Computed values

Task: estimate the r2SCAN result for La₃FeC₄ (C2/m, monoclinic).
Answer: shear modulus G 34.5 GPa, Young's modulus E 91.6 GPa, Poisson's ratio (μ) 0.33, density ρ 6.25 g/cm³, B 86.3 GPa and universal elastic anisotropy index 3.5

Q: What does r2SCAN+rVV10 give for Sr₃LaSe₄ (Cmmm, orthorhombic)?
A: The shear modulus G is 33.0 GPa, the Young's modulus E is 82.1 GPa, the Poisson's ratio (μ) is 0.24, the density ρ is 5.04 g/cm³, the B is 53.4 GPa and the universal elastic anisotropy index is 1.2.

Task: estimate the r2SCAN result for K₂ZnP₂O₇ (P4₂/mnm, tetragonal).
Answer: shear modulus G 28.5 GPa, Young's modulus E 72.4 GPa, Poisson's ratio (μ) 0.27, density ρ 3.02 g/cm³, B 51.0 GPa and universal elastic anisotropy index 0.28

Q: What does r2SCAN+rVV10 give for SnC2O4 (C2/c)?
A: The shear modulus G is 9.6 GPa, the Young's modulus E is 25.0 GPa, the Poisson's ratio (μ) is 0.30, the density ρ is 3.68 g/cm³, the B is 19.0 GPa and the universal elastic anisotropy index is 10.

Task: estimate the r2SCAN result for VMn₃Ga₂C₂ (P3m1, trigonal).
Answer: shear modulus G 105 GPa, Young's modulus E 260 GPa, Poisson's ratio (μ) 0.23, density ρ 6.83 g/cm³, B 162 GPa and universal elastic anisotropy index 0.01

Task: estimate the r2SCAN result for TaV₂W₃ (P4/mmm, tetragonal).
Answer: shear modulus G 60.6 GPa, Young's modulus E 169 GPa, Poisson's ratio (μ) 0.39, density ρ 15.2 g/cm³, B 256 GPa and universal elastic anisotropy index 0.46

Task: estimate the r2SCAN result for Ba₂Sr₃In₅Sn (P6̄m2, hexagonal).
Answer: shear modulus G 17.0 GPa, Young's modulus E 43.4 GPa, Poisson's ratio (μ) 0.28, density ρ 5.44 g/cm³, B 32.3 GPa and universal elastic anisotropy index 0.20

Task: estimate the r2SCAN result for La₂CoPd₃Ge₄ (P4mm, tetragonal).
Answer: shear modulus G 41.4 GPa, Young's modulus E 112 GPa, Poisson's ratio (μ) 0.35, density ρ 8.41 g/cm³, B 121 GPa and universal elastic anisotropy index 1.1

Q: What does r2SCAN give for YO (R3̄m, rhombohedral)?
A: The shear modulus G is 52.1 GPa, the Young's modulus E is 135 GPa, the Poisson's ratio (μ) is 0.30, the density ρ is 4.82 g/cm³, the B is 111 GPa and the universal elastic anisotropy index is 0.43.

Task: estimate the r2SCAN result for thortveitite-type Cu₂As₂O₇.
Answer: shear modulus G 39.6 GPa, Young's modulus E 103 GPa, Poisson's ratio (μ) 0.30, density ρ 4.76 g/cm³, B 63.0 GPa and universal elastic anisotropy index 3.2
When Cu2As2O7 (monoclinic) is measured, the density is 4.67 g/cm³.

Task: estimate the r2SCAN+rVV10 result for MgIn₂Te₄ (I4̄2m, tetragonal).
Answer: shear modulus G 14.5 GPa, Young's modulus E 37.3 GPa, Poisson's ratio (μ) 0.29, density ρ 5.17 g/cm³, B 28.7 GPa and universal elastic anisotropy index 1.2
In the lab, MgIn2Te4 (I-42m) shows a density of 5.39 g/cm³ (β-Cu2HgI4 type).

Task: estimate the r2SCAN result for Sr₄Zn (I4/mmm, tetragonal).
Answer: shear modulus G 9.6 GPa, Young's modulus E 24.0 GPa, Poisson's ratio (μ) 0.25, density ρ 3.09 g/cm³, B 15.9 GPa and universal elastic anisotropy index 0.52

Q: What does r2SCAN give for NbNiRuGa (I4̄m2, tetragonal)?
A: The shear modulus G is 65.2 GPa, the Young's modulus E is 178 GPa, the Poisson's ratio (μ) is 0.37, the density ρ is 9.61 g/cm³, the B is 220 GPa and the universal elastic anisotropy index is 4.0.

Task: estimate the r2SCAN+U result for Mn₆(PO₄)₄·H₂O (Cc, monoclinic).
Answer: shear modulus G 36.5 GPa, Young's modulus E 98.1 GPa, Poisson's ratio (μ) 0.34, density ρ 3.63 g/cm³, B 104 GPa and universal elastic anisotropy index 0.25

Task: estimate the r2SCAN result for La₃Ni₄Si₂ (C2/m, monoclinic).
Answer: shear modulus G 27.0 GPa, Young's modulus E 72.9 GPa, Poisson's ratio (μ) 0.35, density ρ 6.64 g/cm³, B 81.0 GPa and universal elastic anisotropy index 1.5

Q: What does r2SCAN give for NdPt (Cmcm, orthorhombic)?
A: The shear modulus G is 31.9 GPa, the Young's modulus E is 86.5 GPa, the Poisson's ratio (μ) is 0.36, the density ρ is 11.7 g/cm³, the B is 99.5 GPa and the universal elastic anisotropy index is 0.40.

Q: What does r2SCAN give for Fe₃Co₃Ge₂ (Pmmm, orthorhombic)?
A: The shear modulus G is 96.7 GPa, the Young's modulus E is 249 GPa, the Poisson's ratio (μ) is 0.29, the density ρ is 8.75 g/cm³, the B is 193 GPa and the universal elastic anisotropy index is 0.75.

Q: What does r2SCAN give for MgZnSn (P63mc)?
A: The shear modulus G is 21.2 GPa, the Young's modulus E is 56.4 GPa, the Poisson's ratio (μ) is 0.33, the density ρ is 5.46 g/cm³, the B is 55.7 GPa and the universal elastic anisotropy index is 0.79.

Task: estimate the r2SCAN result for Ti3Ni4Si4 (Immm).
Answer: shear modulus G 114 GPa, Young's modulus E 284 GPa, Poisson's ratio (μ) 0.25, density ρ 5.79 g/cm³, B 188 GPa and universal elastic anisotropy index 0.06

Task: estimate the r2SCAN result for HoCuIn (P-62m).
Answer: shear modulus G 45.2 GPa, Young's modulus E 115 GPa, Poisson's ratio (μ) 0.28, density ρ 9.28 g/cm³, B 86.1 GPa and universal elastic anisotropy index 1.9

Q: What does r2SCAN+U give for In₂AlMoO₆ (R3, rhombohedral)?
A: The shear modulus G is 85.2 GPa, the Young's modulus E is 223 GPa, the Poisson's ratio (μ) is 0.31, the density ρ is 6.57 g/cm³, the B is 191 GPa and the universal elastic anisotropy index is 0.44.

Task: estimate the r2SCAN result for Y₃Ni₂Pd (P4/mmm, tetragonal).
Answer: shear modulus G 36.9 GPa, Young's modulus E 97.7 GPa, Poisson's ratio (μ) 0.32, density ρ 6.83 g/cm³, B 91.9 GPa and universal elastic anisotropy index 0.13

Task: estimate the r2SCAN+U result for LaV(PO4)2 (C2).
Answer: shear modulus G 50.1 GPa, Young's modulus E 128 GPa, Poisson's ratio (μ) 0.28, density ρ 4.18 g/cm³, B 86.0 GPa and universal elastic anisotropy index 0.61

Task: estimate the r2SCAN result for Zr₃Fe₈Al (R3m, rhombohedral).
Answer: shear modulus G 79.2 GPa, Young's modulus E 200 GPa, Poisson's ratio (μ) 0.26, density ρ 7.23 g/cm³, B 141 GPa and universal elastic anisotropy index 0.17